Simulation summary

Within r²SCAN+DMFT at 600 K with a fixed double counting, Mn2Pd5Sn in Pbam is found to have a relative change in resistivity for a tenfold reduction in the assumed scattering rate of 43 %, a DMFT-calculated S²/ρ in the PM phase at 600 K of 4.4 μW/(cm K²) and a κe(600 K) from paramagnetic DMFT of 10.5 W/(m K).
Within r²SCAN+DMFT at 600 K with a fixed double counting, Zr6MnCo12ZnAl6 in R-3 (double counting: fixed, bands: r2scan, kelvin: 600) is found to have a relative change in resistivity for a tenfold reduction in the assumed scattering rate of 49 %.